rev-vdW-DF2 gives solid C10H32Si6 (SMILES C[SiH]1[Si](C)(C)[Si](C)(C)[SiH](C)[Si](C)(C)[Si]1(C)C) (molecular solid, P21/c, 2 f.u. per primitive cell) an average length of the Si–C bonds of 1.901 Å, a mean Si-Si bond length of 2.353 Å, a closest approach of hydrogen atoms in different molecules of 2.22 Å, an intermolecular d_min(C···H) of 2.80 Å and an intermolecular d_min(Si···H) of 3.32 Å.